First-principles data

## Al(dmap)I adsorbed on Al/Cu-terminated θ-CuAl2(101), dmap: 1-dimethylamino-2-propoxide
rev-vdW-DF2 results
remark: this method missed its lab check
E_f vs. Al(s), CH4(g), H2O(g), NH3(g), HI(g) and H2(g): 0.32 eV

## cubic InP (F-43m), silicon-vacancy pair (Si_{In}–V_{P}), q = +1, S = 1/2, approximate Cs symmetry
PBEsol on HSE06 geometries results
total spin population on the In atoms: 0.21 electrons
total spin population on the P atoms: 0.36 electrons
total spin population on the Si atoms: 0.44 electrons